First-principles data

SbAsO4 (space group I41/a) | rev-vdW-DF2 | ΔHf: -1.35 eV atom⁻¹